Calculated properties

zinc-blende Si$_{0.5}$Ge$_{0.5}$, (H$_{\mathrm{i}}$ + P$_{\mathrm{Si}}$) complex, an ordered alloy, charge +1, spin 1/2, about C3v symmetry, nucleus: Ge with 4 Si at 2.39 to 2.40 Å, 3.62 Å from the atom with the most spin, mean of 3 alike | HSE (remark: this charge is never the stable one; the isotropic part lacks core polarization) | smallest-magnitude principal value of the ⁷³Ge hyperfine tensor -10.5 MHz | intermediate-magnitude principal value of the ⁷³Ge hyperfine tensor -11.0 MHz | ⁷³Ge A-tensor eigenvalue of largest magnitude -13.7 MHz
tetragonal GeO$_2$, (Vac$_{\mathrm{Ge}}$ + F$_{\mathrm{O}}$) complex, charge -2, spin 1/2, about Cs symmetry, nucleus: Ge with 6 O at 1.77 to 1.95 Å, 3.36 Å from the atom with the most spin, mean of 2 alike | HSE (remark: the isotropic part lacks core polarization) | smallest-magnitude principal value of the ⁷³Ge hyperfine tensor 0.81 MHz | intermediate-magnitude principal value of the ⁷³Ge hyperfine tensor 1.02 MHz | ⁷³Ge A-tensor eigenvalue of largest magnitude 1.07 MHz